Formula; Symmetry; Functional; Remark; Excess enthalpy over a mechanical mixture of Cmce Sr2SnO4 and Cmce Sr2TiO4 [meV/atom]
Sr4TiSnO8; C2/m; PBEsol; doubtful: the cell and its end members may not have kept one structure; 6.800